First-principles data

According to r2SCAN+rVV10, the reaction O-ZnMe* + NH3 → O-Zn(NH2)* + CH4 (co-reactant's ligand exchange; following O-H* + ZnMe2 → O-ZnMe* + CH4; the grafted Zn is bonded to one O of the surface) on α-cristobalite SiO2(101) with 4.9 single silanols per nm² (1.63 nm² cell) (remark: not checked against measurements) has an initial-state adsorption energy ΔE$_{ads}$ (negative if energetically favourable) of -0.97 eV, a final-state energy with the by-product desorbed, referenced to the isolated reactants of -0.30 eV, an E(separated products) − E(separated reactants) at the best site found of -0.64 eV, a ΔE$_{rxn}$ from separated reactants to products still adsorbed on the surface of -0.44 eV and an energy change on desorption of the product molecule (adsorbed → gas) of 0.14 eV.
At the harmonic transition-state theory on optB88-vdW//rev-vdW-DF2 level, the reaction Ir(MeCp)(cod)* → Ir(cyclo[C(CH2)CHCHCHCH])(cod)* + H* on Ir(111) precovered with 7.4 O per nm² (1.61 nm² cell, cod: 1,5-cyclooctadiene) (remark: the same calculation in rev-vdW-DF2 missed its lab check on clean surfaces' barriers; any barrier to entering the layer is left out; may be too fast, as any rise to the separated fragments isn't counted) shows a log10 of the reactive sticking coefficient at 300 °C, neglecting site blocking by the layer of -2.8.
According to r2SCAN, a primary knock-on carbon atom in SiC (space group P6$_{3}$mc) (4H, one of the symmetry-inequivalent sites, CN = 4 (Si), 192-atom box, 0 K, E$_{PKA}$ = 22.6 eV, directed away from a NN ~3° off the bond line, 68° to the closest NN direction, 112° to c, impact parameter b = 1.6 Å for Si at 3.2 Å downrange, single run) (remark: not checked against measurements) has an E$_{stored}$ (relaxed defect configuration) of 11.87 eV.
At the HSE06 level, an O vacancy paired with Hf-site Si in polar orthorhombic HfO$_{2}$ (space group Pca2$_{1}$) (charge -1, spin 1/2, on the O site with 3 Hf at a mean 2.10 Å, about C1 symmetry, nucleus: Si with 2 O at 1.74 to 1.75 Å, part of the defect and with the most spin) (remark: the electron may be partly the host's own) shows a ∫(ρ↑ − ρ↓) dV over the atom's Voronoi cell of 0.494 electrons, an atomic s spin population ρ$_{s}$ (PAW sphere) of 0.077 electrons, a p-orbital spin population in the atom's PAW sphere of 0.163 electrons and a d-orbital spin population in the atom's PAW sphere of 0.003 electrons.
At the CCSD(T)//ωB97X-D3(BJ) level, the reaction HfCl$_{3}$(OAc)(g) + e⁻ → HfCl$_{3}$⁺(g) + OAc⁻(g) + e⁻ (remark: not checked against measurements) shows a 0 K thermochemical threshold energy of 10.34 eV.
At the HSE06 level, Co replacing one Pd atom in isolated 1L pentagonal PdS$_{2}$ (remark: such sites, shapes and spins missed their lab check) shows a net spin magnetic moment (q = -1) of 2 μB, a nearest-neighbour Co–S distance in charge state -1 of 2.29 Å and a Bader charge of the Co atom in charge state -1 of 0.69 e.
At the rev-vdW-DF2 level, the band of the C-C stretch of CH3 bonded to C (mixed with the rock of CH3 bonded to N; the highest in wavenumber of 3 such; one mode per cell) at the reacting site after the step Hf(NEtMe)4 → Hf(NEtMe)3* + NEtMe* on bare Ge(100), with buckled dimers (p(2×2)) (1.3 nm² cell) (remark: not checked against measurements; the product may have lower forms) shows an integrated IR absorption intensity per cell, polarised along the surface normal of 0.0 km/mol.
According to DD-PBE0 on HSE06 geometries, Al-site Ge paired with O-site C in alpha-Al$_{2}$O$_{3}$ (charge +1, spin 1, about C1 symmetry, nucleus: C with 1 Ge at 1.86 Å and 3 Al at 1.98 to 2.19 Å, part of the defect and with the most spin) has an isotropic ¹³C hyperfine coupling constant of 33.4 MHz, a dipolar part of the ¹³C hyperfine interaction, (A∥ − A$_{iso}$)/2 of -35.7 MHz and a ∫(ρ↑ − ρ↓) dV over the atom's Voronoi cell of 1.461 electrons.
According to r2SCAN, calcium-doped P6₃mc GaN with 1.39% substitution on the gallium sublattice (6.1×10²⁰ dopant atoms/cm³) (neutral dopants on a regular lattice, r2SCAN cell of the dopant-free crystal, SOC off) (remark: not checked against measurements; its carriers are neither clearly free nor bound) has a CBM shift upon doping, with host-core alignment of 0.049 eV, an unfolded spectral weight of the conduction band minimum of 98 %, a projection of the CBM state onto Ca of 0.1 % and a conduction band edge spin splitting (minority minus majority) of 0.007 eV.
According to ωB97X-D3(BJ), the encounter complex in the gas-phase protolytic reaction of Ti(NH$_{2}$)$_{2}$Br$_{2}$ with NH$_{3}$ yielding Ti(NH$_{2}$)$_{3}$Br and HBr (singlet state) has a H-Br internuclear distance for the bond formed in going from reactants to products of 3.08 Å and a Mayer bond order of the H–Br bond formed in the reaction of 0.00.
According to RPBE//rev-vdW-DF2, H$_{2}$O$_{2}$* dissociating to OOH* + H* on Rh(111) at 2.5 Me-amd/nm² (1.57 nm² cell, Me-amd: N,N'-dimethylacetamidinate) (remark: a reactant or product has no intact minimum) has a reaction barrier measured from the adsorbed reactant of 0.76 eV.
According to DD-RSH-CAM, interstitial Ar in ferroelectric LiNbO3 (space group R3c) has a nearest-neighbour Ar–Li distance, charge state +3 of 2.17 Å.
According to HISS + transition-state theory with a kT/h prefactor, dangling bond on a germanium atom with two Ge and one O nearest neighbors, in the vicinity of the HfO$_{2}$/Ge(001) interface (0.4 Å into the Ge from interface 2, the lower (001) face of Ge against HfO2, total charge 0, reaction: Ge-H → H in one of that atom's back bonds) (remark: one path at one site in one model; not checked against measurements) has a log10(k$_{forward}$ [s⁻¹]), ZPE included, at 125 °C of -7.9, a log10(k$_{forward}$ [s⁻¹]), ZPE included, at 400 °C of 0.8, a log10 of the reverse-reaction rate per second with zero-point vibrational energy correction, 125 °C of 5.0 and a log10 of the reverse-reaction rate per second with zero-point vibrational energy correction, 400 °C of 8.5.
According to B3LYP-D4/C-PCM, transition state 2 for aqueous-phase rupture of the Si–O bond by H₂O in a SiF$_{3}$-OSi(OH)$_{3}$ cluster representing SiO$_{2}$ (6 further explicit waters, in pure water, associative path; at this point: H transfer) has an internuclear distance of the scissile Si–O bond to the leaving group of 1.639 Å and a magnitude of the imaginary wavenumber of 464 1/cm.
At the LAK on r2SCAN geometries level, a Ga atom (bonded to 4 O; 2.57 Å from the defect) at interstitial H (charge +1; as a hydroxyl; nearest metals Ga at 2.5 Å, Ga at 2.6 Å, Ga at 2.6 Å, Zn at 2.7 Å and In at 2.8 Å) in a-In–Ga–Zn–O with cation ratio In:Ga:Zn = 2:3:1 (remark: such values missed their lab check; a learned potential made the glass; the sign means little, as η is near 1) shows a ⁷¹Ga quadrupole coupling constant (C_Q) of 17.3 MHz.
According to LAK with a full core hole on r2SCAN geometries, an O atom (of a hydroxyl; neighbours Ga at 1.90 Å (which has 4 O), Ga at 2.06 Å (5 O); H at 0.977 Å; 0.98 Å from the defect) at interstitial H (charge +1; as a hydroxyl; nearest metals Ga at 2.4 Å, Ga at 2.6 Å, Ga at 2.9 Å, Ga at 2.9 Å and In at 3.1 Å) in amorphous In-Ga oxide (In:Ga = 1:5) (1 eV broadening, energy scale calibrated to ZnO's measured peak) (remark: not checked against measurements; a learned potential made the glass; includes a lasting rearrangement of the glass) has an O K-edge peak absorption cross section (single peak) of 1.52 Mb.